| compound | space group | case | theory | remark | result |
|---|---|---|---|---|---|
| bare Ru(0001) surface | - | RuO4 adsorbed on a full inhibitor layer of ethanethiol (bound by EtSH → C2H5S* + ½ H2; 6.3 per nm²), 1.57 nm² cell | r2SCAN+rVV10 | it binds more strongly between the inhibitors; the adsorbed precursor is ionized, so this holds only at about one per cell | closest O···H contact, O of the molecule to H of an inhibitor 2.24 angstrom; height of the precursor's Ru relative to the undisturbed layer's topmost non-H atom 2.2 angstrom; Bader charge of the adsorbate -0.78 e |
| (001)-oriented polar orthorhombic Hf0.5Zr0.5O2 (space group Pca2_1) between short-circuited titanium-terminated TiN(111) electrodes | - | 8 cation planes thick, ordered alloy, rock-salt TiN strained to fit the film, abrupt single-domain model, polarization counted from cubic fluorite, with 1 O added for each outermost cation at its top interface, polarized toward the top interface, at the interface that the polarization points away from | r2SCAN+rVV10 | not checked against measurements | area-normalised count of contacts from film oxygen to electrode titanium 22.7 per nm²; minimum distance between O in the film and Ti in the electrode 2.08 angstrom; interatomic distance averaged over O(film)···Ti(electrode) contacts 2.16 angstrom; area-normalised count of contacts from film zirconium to electrode titanium 13.9 per nm²; minimum distance between Zr in the film and Ti in the electrode 2.90 angstrom; interatomic distance averaged over Zr(film)···Ti(electrode) contacts 3.46 angstrom |
| SiO2 (amorphous) | - | one NO molecule, at one cell's bottleneck, in a ring of 9 Si and 9 O atoms, centred 2.7 Å from the nearest atom of the undisturbed glass, closest contact N to O 2.57 Å | transition-state theory on r2SCAN+rVV10 | not checked against measurements; a learned potential made the glass; the search can miss sites where the gas takes an electron or reacts; uncertain by an order of magnitude or more; a real film may be far more permeable | cell-specific log10 permeability (mol/(m s Pa), dilute gas, T = 25 °C) -13.6; cell-specific log10 permeability (mol/(m s Pa), dilute gas, T = 200 °C) -13.9; cell-specific log10 permeability (mol/(m s Pa), dilute gas, T = 400 °C) -14.0; cell-specific log10 permeability (mol/(m s Pa), dilute gas, T = 900 °C) -14.0 |
| CH3N(CH)CH2* → CH3N(CH)CH* + H* on Mo(110) | - | - | rev-vdW-DF2 | - | C–H distance in the transition state, breaking bond 1.52 angstrom; imaginary frequency of the transition state (magnitude, rigid slab) 1036 cm⁻¹; net QTAIM charge on the adsorbate in the transition state -1.17 e; ZPE correction to the forward barrier -0.14 eV |
| bare (100) face of TiN | - | reaction MoO2Cl2 → MoO2Cl2* (between the inhibitors) at a full inhibitor layer of pivalic acid (bound by tBuCOOH → C5H9O2* + ½ H2; 3.9 per nm²), less one molecule per cell,, 1.78 nm² cell, gas at 10 Pa | transition-state theory on rev-vdW-DF2//r2SCAN+rVV10 | not checked against measurements; from a constrained structure, not a true saddle; the adsorbed precursor is ionized, so this holds only at about one per cell; the top may be a constrained point on the way into the layer; with estimated vibrations | log10 of the site-normalised net rate (s⁻¹) at 250 °C, parallel reactions not considered -2.2; log10 of the site-normalised net rate (s⁻¹) at 400 °C, parallel reactions not considered -2.1; log10 of the site-normalised net rate (s⁻¹) at 550 °C, parallel reactions not considered -2.0 |
| WSi2 (tungsten disilicide) | No. 139 | vacancy-mediated Ni diffusion, on W's site, paired with a vacancy of W | r²SCAN | - | μ(Ni) at the transition state 0.0 Bohr magnetons; saddle-point relaxation volume 6.5 Å³; nearest nickel-silicon distance at the transition state 2.29 angstrom; nearest nickel-tungsten distance at the transition state 2.86 angstrom |
| Li2MgIn | No. 225 | - | RPBE | - | length of lattice vector a 6.819 angstrom |
| one Mn atom on suspended single-layer 1T-HfS2 with a closest-spaced pair of V_S, one per face | - | at the transition state for passing through | r2SCAN+rVV10 | the spin state depends on the k-mesh | Hirshfeld atomic spin moment, Mn 3.95 Bohr magnetons; net spin moment 3 Bohr magnetons |